First-principles data

W2SeTe3 [P3m1]; LDA+SOC; calculated band gap: 0.50 eV